First-principles data

a film of cubic cadmium selenide (100) on cubic aluminum antimonide (100), lattice match 2 was studied in r2SCAN+rVV10 with HSE06 band edges, where its valence offset (film less substrate) equals -0.78 eV. a film of tetragonal zirconium silicate (100) on cubic aluminum antimonide (110) was studied in r2SCAN+rVV10 with HSE06 band edges, where its valence offset (film less substrate) equals -4.53 eV and its conduction offset (film less substrate) equals 0.41 eV. Within r2SCAN+rVV10 with dielectric-dependent hybrid r2SCAN band edges, a film of tetragonal Ga2AsP(001) [zincblende (100)] on cubic gallium arsenide (100), lattice match 2 (remark: not checked against measurements) is found to have a valence offset (film less substrate) of -0.18 eV and a conduction offset (film less substrate) of 0.32 eV. F-43m TiPtGe(100) on Pnma SrHfO3(010) was studied in r2SCAN+rVV10 with HSE06 band edges, where its valence offset (film less substrate) equals 3.43 eV and its conduction offset (film less substrate) equals -0.81 eV. Within r2SCAN+rVV10 with dielectric-dependent hybrid r2SCAN band edges, I-42d ZnSnAs2(110) on P-4m2 AlInP2(112) [zincblende (110)], fit 3 (remark: not checked against measurements) is found to have a valence offset (film less substrate) of 0.83 eV and a conduction offset (film less substrate) of -0.92 eV. a film of cubic gallium phosphide (110) on monoclinic gadolinium niobate (010) was studied in r2SCAN+rVV10 with HSE06 band edges (remark: 4f levels left out), where its valence offset (film less substrate) equals 3.36 eV and its conduction offset (film less substrate) equals 0.39 eV. Within r2SCAN+rVV10 with HSE06 band edges, a film of cubic strontium titanate (110) on tetragonal AlInP2(100) [zincblende (110)] is found to have a valence offset (film less substrate) of -3.15 eV and a conduction offset (film less substrate) of -2.00 eV. a film of cubic copper(I) bromide (100) on cubic gallium arsenide (100), lattice match 2 was studied in HSE06 hybrid DFT (remark: not checked against measurements), where its valence offset (film less substrate) equals 0.23 eV and its conduction offset (film less substrate) equals 1.07 eV. Measurements on the interface of GaAs with CuBr find a valence band offset of 0.85 eV (in size, photoemission) and a conduction band offset of 0.74 eV (in size, photoemission). Within r2SCAN+rVV10 with HSE06 band edges, a film of cubic zinc sulfide (110) on hexagonal lithium peroxide (11-20) is found to have a valence offset (film less substrate) of 0.61 eV and a conduction offset (film less substrate) of -0.35 eV. a film of tetragonal hafnium oxide (100) on monoclinic lanthanum oxyorthosilicate (100) was studied in r2SCAN+rVV10 with HSE06 band edges, where its valence offset (film less substrate) equals -0.26 eV and its conduction offset (film less substrate) equals -0.20 eV. Within r2SCAN+rVV10, a film of cubic aluminum phosphide (110) on tetragonal copper gallium sulfide (110), lattice match 4 (remark: this method missed its lab check) is found to have a valence offset (film less substrate) of -0.44 eV and a conduction offset (film less substrate) of 0.16 eV. Within r2SCAN+rVV10 with HSE06 band edges, a film of orthorhombic Te2SO7(110) on orthorhombic germanium monosulfide (100) is found to have a valence offset (film less substrate) of -2.66 eV and a conduction offset (film less substrate) of 0.48 eV. Within r2SCAN+rVV10 with HSE06 band edges, a film of rhombohedral nickel titanate (0001) on tetragonal barium triselenide (100) is found to have a valence offset (film less substrate) of 0.15 eV and a conduction offset (film less substrate) of 2.46 eV. Within r2SCAN+rVV10 with HSE06 band edges, Fd-3m La2Zr2O7(110) on Pnma GaO2H(100) is found to have a valence offset (film less substrate) of 1.13 eV and a conduction offset (film less substrate) of 1.16 eV. a film of cubic lanthanum zirconate (110) on tetragonal XeIF7(112) was studied in r2SCAN+rVV10 with HSE06 band edges, where its valence offset (film less substrate) equals 2.07 eV and its conduction offset (film less substrate) equals 2.92 eV. Within HSE06 hybrid DFT, F-43m InAs(110) on P-4m2 CdZnTe2(100) [zincblende (110)], fit 3 (remark: this method missed its lab check) is found to have a valence offset (film less substrate) of 0.12 eV and a conduction offset (film less substrate) of -1.13 eV.